DFT results

| crystal | system | method | transition-state interatomic distance of the F–H bond made in the reaction [Å] | TS bond length of the Ge–H bond that is cleaved [Å] | TS bond length of the Ge–F bond that is cleaved [Å] | lower bound on ν_imag at the transition state [1/cm] |
|---|---|---|---|---|---|---|
| otherwise hydrogen-covered silicon (001)-(2×1) surface | reaction F* + H* → HF(g) (recombinative desorption) at the two atoms of one dimer (Ge-F and Ge-H), surface supercell of 2.36 nm² | r2SCAN+rVV10 | 1.21 | 1.85 | 2.03 | 1034 |